Simulation summary

formula  space group  case  theory  remark  result
Ca impurity at the bcc Mo Σ7 (321)[-111] symmetric tilt GB  -  solute swapped for a Mo atom 0.8 Å from the plane of the boundary, one per 0.93 nm² of boundary area  r2SCAN  this method missed its lab check  segregation energy ΔE_seg from a bulk Mo substitutional site (negative if bound) -0.76 eV
Zn and Hf co-doped wurtzite AlN (16.7% and 16.7% of cation sites, respectively)  -  (0001)-oriented film at +3% epitaxial strain, biaxial, one Al32Zn8Hf8N48 special quasirandom structure, uniform switching through the hexagonal layered (h-BN-type) phase  r2SCAN+rVV10  not checked against measurements  polarization reversal barrier 147.6 meV per formula unit; relative energy of the reversed state (initial state = 0, dopants not redistributed) -6.9 meV per formula unit; spontaneous polarisation along c, taken as half the switched charge 102.6 μC cm⁻²
diamond cubic Si  Fd-3m, no. 227  complex of manganese at an interstitial site and substitutional gold, net spin moment: 4 μB for charge 0, 5 μB for charge -1  DD-r2SCAN  such barriers missed their lab check, and real ones can be far lower  classical electron-capture energy barrier from the crossing of the configuration-coordinate curves, initial charge 0 0.21 eV; Marcus electron-capture barrier, q = 0 0.17 eV; activation barrier for capture of a hole at charge -1, Marcus model 1.56 eV
reaction Ir(acac)(CO)2* → Ir(CH3C(O)CC(CH3)O)(CO)2* + H* on Ir(211) precovered with 5.5 H per nm²  -  1.82 nm² cell, acac: acetylacetonate  r2SCAN+rVV10//rev-vdW-DF2  the same calculation in rev-vdW-DF2 missed its lab check on clean surfaces' barriers; the barrier may be far too high, as the path may not begin at the reactant's lowest pose  Ea,app (from the gas-phase reactant) -2.80 eV; difference in gas-referenced transition-state energy between the covered and clean surfaces (covered − clean) 1.20 eV
rocksalt MgO  -  complex of lithium substituting for magnesium and lithium substituting for magnesium, charge -1, spin 1/2, about C2v symmetry, nucleus: Mg with 6 O at 2.06 to 2.14 Å, 4.78 Å from the atom with the most spin, mean of 2 alike  HSE06  HSE06, which gave the structure, may spread the hole too far; the isotropic part lacks core polarization  isotropic hyperfine constant a(²⁵Mg) 0.40 MHz; anisotropic ²⁵Mg hyperfine coupling constant b (A∥ = a + 2b) -0.10 MHz
monoclinic ZrO2  P2_1/c, no. 14  beryllium substituting for zirconium, total spin moment of 0 μB in the 0 charge state and 1 μB in the -1 charge state, with a metastable structure in the -1 charge state  r2SCAN  it has rearranged away from the named sites; the same atoms are lower as another defect; one charge is never the lowest (negative U); this method missed its lab check  trap level Et − Ev (-1/0) 1.09 eV; trap depth Ec − Et (-1/0) 3.07 eV
non-crystalline In–Ga–Zn oxide with [In]:[Ga]:[Zn] = 1:2:1  -  Ga atom (bonded to 4 O at 1.82 to 1.89 Å) (the highest in coupling of 3 such), non-defective cell, melt-quench realization 6  r2SCAN with semicore states  such values missed their lab check; a learned potential made the glass  ⁷¹Ga quadrupole coupling C_Q (eQV_zz/h) 26.5 MHz
non-crystalline In–Ga–Zn oxide with [In]:[Ga]:[Zn] = 3:2:1  -  O atom (bonded to 2 Ga and 1 Zn; 2.56 Å from the defect) at interstitial H (charge -1; as a hydroxyl; nearest metals Zn at 2.4 Å, Ga at 2.4 Å, Ga at 2.5 Å, Ga at 2.7 Å and In at 2.9 Å)  LAK on r2SCAN geometries  such values missed their lab check; a learned potential made the glass; metals trap two of the electrons, and in HSE06 such forms are almost never as stable as charge +1; includes a lasting rearrangement of the glass  C_Q(¹⁷O) 5.45 MHz
amorphous InGaO_x (In/Ga = 1/2)  -  O atom (bonded to 3 Ga at 1.82 to 2.01 Å), non-defective cell, melt-quench realization 5  r2SCAN with semicore states  such values missed their lab check; a learned potential made the glass  C_Q(¹⁷O) 4.50 MHz
orthorhombic HfSi2  Cmcm, no. 63  suspended (110)-oriented film, 1.89 nm in thickness,, 32-layer slab, Si-terminated on both sides, outermost Si–Si interlayer spacing 0.38 Å before relaxation, transport along [001] at 300 K  PBEsol on rescaled r2SCAN geometries  not checked against measurements  ballistic Landauer conductance per unit width at μ − EF = -0.2 eV 6.22 G₀/nm; ballistic Landauer conductance per unit width at μ − EF = -0.1 eV 6.88 G₀/nm; ballistic Landauer conductance per unit width at μ − EF = +0.1 eV 6.02 G₀/nm; ballistic Landauer conductance per unit width at μ − EF = +0.2 eV 6.39 G₀/nm
Ti on the Hf sublattice at the (011) twin boundary of monoclinic HfO2  -  q = 0, areal solute density of 1 per 1.13 nm²  r2SCAN  not checked against measurements  energy of the solute at its most stable segregation site minus that on a substitutional site in bulk HfO2 -0.42 eV
attack of the HO2⁻ anion on the Si-N bond of the silicon nitride model cluster Si(NH2)(OH)2-N(SiH3)2 in aqueous solution, cleaving it with the O-O bond of the anion preserved  -  with 3 extra explicit water molecules and 1 M etchant, via an associative route  PBE0-D3(BJ)/SMD//B3LYP-D4  this method missed its lab check; ωB97M-V's Si-N barriers are far below those from measured etch rates  largest free energy barrier at 25 °C measured from the reactants or any preceding minimum 66.7 kJ/mol; log10 of the Eyring rate constant per bond (s⁻¹) at 25 °C and 1 M etchant 1.1
substitutional O on an As site near the Al2O3/In0.5Ga0.5As(001) interface with As-terminated In0.5Ga0.5As  -  interface 1, upper (001) surface of In0.5Ga0.5As, As-terminated, adjoining Al2O3: site 4.4 Å within In0.5Ga0.5As, bonded to 2 Ga + 2 In  HSE06  one site in one model; this method missed its lab check  one third of the trace of the 69Ga hyperfine tensor A, atom with the most spin, charge state 0 3397.6 MHz
regular Hf-O bond near the interface of amorphous HfO2 on monolayer WS2  -  2.2 Å into the amorphous HfO2 from interface 1, total charge 0, reaction: Hf-O + HF → Hf-F + H-O  HSE06+D3(BJ)  one path at one site in one model; a doubtful saddle; no saddle lies above both ends; not checked against measurements  back-reaction barrier, Eb,rev 1.31 eV
substrate-free Hf0.5Zr0.5O2 film 6 cation layers thick, cut parallel to the (001) plane of the antipolar Pbca crystal  -  indexing cell 10.0 × 5.2 × 5.1 Å, Hf–Zr alternating-plane order, bare faces, 2 La-for-Hf and 1 O vacancy per 53 Å² cell, dopants in the surface cation layer  r2SCAN+rVV10  not checked against measurements  average bond-vector distortion on doping, cation layer 1 counted from the dopant side 0.78 Å; average bond-vector distortion on doping, cation layer 2 counted from the dopant side 0.28 Å; average bond-vector distortion on doping, cation layer 3 counted from the dopant side 0.08 Å; average bond-vector distortion on doping, cation layer 4 counted from the dopant side 0.04 Å; average bond-vector distortion on doping, cation layer 5 counted from the dopant side 0.02 Å; average bond-vector distortion on doping, cation layer 6 counted from the dopant side 0.01 Å
BH2Cl(ads) on Rh(100)  -  -  RPBE//rev-vdW-DF2  the same calculation in rev-vdW-DF2 missed its lab check on binding energies; some starts fell apart, so it may be short-lived  ΔG_ads (harmonic approximation, 200 °C, 10 Pa) -0.07 eV; ΔG_ads (harmonic approximation, 300 °C, 10 Pa) 0.18 eV; ΔG_ads (harmonic approximation, 400 °C, 10 Pa) 0.43 eV
interstitial Nb in amorphous Ru80P20  -  starting positions at the largest voids, after relaxation, mean over sites  PBEsol on r2SCAN geometries  not checked against measurements; a learned potential made the glass  E_sol (ref. bulk Nb) -0.39 eV
thermal atomic layer deposition of RuAl from Ru(CO)5 followed by Al(C2H5)3 on the mixed Al/Ru-terminated RuAl(110) surface  -  doses: 10 Pa for 2 s then 100 Pa for 10 s, with 5 s purges  a mean-field microkinetic model on optB88-vdW//rev-vdW-DF2 (worse than guessing on published processes)  this model missed its lab check; growth from the precursor alone may be false; the model has no sink for the precursor's carbon, so any that stays limits growth; unlimited, CVD-like growth from an endless supply of gas, with solid C favoured  net Al growth per cycle at 100 °C 1.0 atoms/nm²; net Ru growth per cycle at 100 °C 0.95 atoms/nm²; net Al growth per cycle at 200 °C 340 atoms/nm²; net Ru growth per cycle at 200 °C 300 atoms/nm²; net Al growth per cycle at 300 °C 28000 atoms/nm²; net Ru growth per cycle at 300 °C 26000 atoms/nm²
amorphous GaZnO_x (Ga/Zn = 1/1)  -  Ga atom (bonded to 4 O; 2.69 Å from the defect) at interstitial H (charge -1; as H on metal; nearest metals Zn at 1.6 Å, Zn at 1.6 Å, Ga at 2.7 Å, Ga at 3.0 Å and Ga at 3.4 Å)  r2SCAN  such values missed their lab check; a learned potential made the glass; usually not the lowest form at this charge; includes a lasting rearrangement of the glass  ⁷¹Ga quadrupole coupling C_Q (eQV_zz/h) 13.1 MHz; quadrupolar asymmetry parameter ηQ 0.89
zinc-blende GaAs  F-43m  B on Ga's site next to Cu on Ga's site, charge -2, Cs symmetry  PBEsol at r2SCAN's lattice  -  ⟨d(B–As)⟩ (defect B, 4 neighbors, 64-site cell, 1 k-point) 2.167 Å
TiO2 (rutile, P4₂/mnm, clean (110) surface)  -  ligand transfer O* + MoF6 → O-MoF5* + F*, which hands F to a top Ti atom (originally bonded to 5 O), surface area of 1.15 nm² per cell  r2SCAN+rVV10  sensitive to the slab's thickness  bond distance of the new F–Ti bond in the final state 1.75 Å; bond distance of the new Mo–O bond in the final state 1.84 Å
C  Fd-3m  O on C's site at the 30° Shockley partial, Burgers vector 1/6⟨112⟩, line along ⟨110⟩, glide plane (111), core structure: glide set, with its core atoms paired along the line, one defect per 10.1 Å of line  r2SCAN  -  nearest-neighbor distance of O in bulk, q = 0 1.42 Å; net charge on the oxygen atom from Löwdin population analysis, for the bulk defect with total charge 0 -0.28 e; bulk defect relaxation volume (q = 0) 4.3 Å3
amorphous In-Ga-Zn oxide (In:Ga:Zn = 3:1:2)  -  O atom (bonded to 2 In and 2 Zn; 3.67 Å from the defect) at interstitial H (charge -1; as a hydroxyl; nearest metals Zn at 2.6 Å, In at 2.8 Å, Ga at 2.8 Å, In at 2.8 Å and Zn at 2.9 Å)  r2SCAN  such values missed their lab check; a learned potential made the glass; it may ionize in a larger cell; metals trap two of the electrons, and in HSE06 such forms are almost never as stable as charge +1  C_Q(¹⁷O) -1.46 MHz; quadrupolar asymmetry parameter ηQ 0.72
solid FeTi2(OiPr)9Cl  -  crystalline molecular solid, P-1, 2 formula units per primitive unit cell, crystallographic disorder removed in the model  r2SCAN+rVV10//rev-vdW-DF2  the same calculation in rev-vdW-DF2 missed its lab check on differences between like compounds  ΔE_sub (static, no vibrations) 178.0 kJ/mol; estimated sublimation enthalpy ΔH_sub at 298 K (static ΔE_sub − 2RT) 173.0 kJ/mol